DFT results

Within hybrid DFT (HSE06), an Er substitutional on Zr (ErZr) in orthorhombic lead zirconium oxide (remark: this charge state isn't settled) is found to have a nearest-neighbour Er–O distance, charge state +3 of 2.22 Å, a displacement of Er from the lattice site in charge state +3 of 0.08 Å, a nearest-neighbour Er–O distance, charge state -1 of 2.15 Å and a displacement of Er from the lattice site in charge state -1 of 0.04 Å.